a mean-field microkinetic model on optB88-vdW//rev-vdW-DF2 (worse than guessing on published processes) gives thermal ALD of Mo on Mo(110) from MoO2(acac)2, then O2, then CH3OH (doses: 10 Pa for 2 s then 100 Pa for 10 s then 100 Pa for 10 s, with 5 s purges, acac: acetylacetonate) (remark: this model missed its lab check; the model has no sink for the precursor's carbon, so any that stays limits growth; saturation is unsure, as dense layers rebuild the surface; no growth of Mo, with solid C favoured; that may be false, as this functional puts deposition too far uphill) a net Mo deposition per ALD cycle at 200 °C of 0.00 atoms/nm² and a net Mo deposition per ALD cycle at 300 °C of 0.00 atoms/nm².